Computed values

| Compound | Case | Theory | Remark | Result |
|---|---|---|---|---|
| SiMe2Cl2 adsorbed on Ru(0001), with a full layer of H in fcc hollows | 0.99 intact molecules per nm² | r2SCAN+rVV10 | not checked against measurements | E_ads (negative for stable adsorption) -0.44 eV |
| SiF4 adsorbed on Si-terminated C54-TiSi2(111) | - | r2SCAN+rVV10//rev-vdW-DF2 | the same calculation in rev-vdW-DF2 missed its lab check | adsorption energy (negative values indicate binding) -0.23 eV; E_f [HF(g)/SiH4(g)/H2(g) reference] -5.77 eV |